Calculated properties

Calculations on PbCd3S4 (space group Cm) (under biaxial strain of +3% in the (100) plane, other dimensions fixed) with r2SCAN meta-GGA (remark: without LO-TO splitting) yield a highest Γ-point phonon frequency of 289 cm⁻¹.
With DFT (PBEsol), we obtain for Sc6Ir3NiPd2 (space group Cmmm) an E_form of -0.88 eV per atom.